PBEsol run on Fe_6 cluster on α-cristobalite SiO2(101) (2.4 OSiMe3/nm², 2.4 OH/nm²), lowest form found, unreacted with the surface (remark: the same calculation in r2SCAN+rVV10 missed its lab check; may include a change of the surface itself; an atom lies within the surface; rests on an intact structure that is metastable against reacting with the surface) finished: formation energy per metal atom (reference: bulk metal) = 2.46 eV, binding energy per atom relative to free atoms (positive = bound) = 3.20 eV, E_frag (4 + 2 atoms, fragments adsorbed) = 3.17 eV, E_frag (3 + 3 atoms, fragments adsorbed) = 3.98 eV